{"formula": "LiReNiAl3", "sg": "P4mm", "xc": "r2SCAN+rVV10", "density [g/cm³]": 6.86, "energy above competing phases [meV/atom]": 159, "cohesive energy [eV/atom]": 4.56, "states at Fermi level [per eV per atom]": 0.39}